Cs3RbTe2 (P-4m2), point defect Sb_Te, 1 out of 8 | r²SCAN (remark: doubtful) | largest local spin magnetic moment μ_spin: 0.697 μB
RbKSn2Bi2 (P3m1), point defect V_Sn^{0} (site 1 of 2), 24-atom cell, μi = μi(pure element) | HSE06 (remark: doubtful: it includes the strain energy of another functional's geometry) | E_form: 1.5 eV
Ge6SnTe8 (R-3), sheet, 1 layer | rev-vdW-DF2 | electron affinity: 5.1 eV
ZrCrB (P4/nmm) | HSE06 | calculated band-gap energy: 0.0 eV
Hf5Si3 (P63/mcm) | TASK | electronic density of states near the Fermi level (within about 0.4 eV): 0.397 states/eV per atom
LaNiBi (F-43m) | r²SCAN | unit cell dimension a: 6.706 Å | ρ: 8.957 g/cm³ | avg. NN distance rNN: 2.904 Å | shortest interatomic distance: 2.904 Å
Ruddlesden-Popper Sr3Fe2O6 (I4/mmm), (101) surface, 7.5 Å film | HSE06 (remark: not the ground state) | largest local spin magnetic moment μ_spin: 3.986 μB
Ag3AsO4 (silver orthoarsenate) (P-43n), point defect Co_As, 1 out of 4 | HSE06 | electronic density of states near the Fermi level (within about 0.4 eV): 0.150 states/eV per atom | spin polarisation near the Fermi level: -81.80 % | total spin moment per cell: 6 μB | largest local spin magnetic moment μ_spin: 3.145 μB